{"compound": "Br5CsRb4", "space_group": "I4/mmm", "method": "HSE", "mean atomic volume [Å3/atom]": 44.0}
{"compound": "GeSc3Te2", "space_group": "C2/c", "method": "GGA-PBEsol", "remark": "without LO-TO splitting", "maximum zone-center phonon frequency (no LO-TO splitting) [cm-1]": 239}